Compound & System & Method & Remark & Atoms-in-molecules (AIM) charge on the Mg undergoing attack [e] & Bader charge on the leaving O atom [e] & Bader charge on the N atom of the molecule [e] & Bader charge on the transferred H atom [e] \\
\hline
vitreous MgSiO$_{3}$ & reaction Mg-O + NH3 → Mg-NH2 + H-O of one molecule with one Mg-O bond, a single representative Mg–O bond, 1.96 Å, whose attacked Mg has 4 O nearest neighbours and whose leaving O has 1 Si and 3 Mg at angles of 90°, 95° and 156° to it, after the reaction step & r2SCAN+rVV10 & a learned potential made the glass; other bonds change too; the attacked bond doesn't fully break & 1.70 & -1.56 & -1.56 & 0.65 \\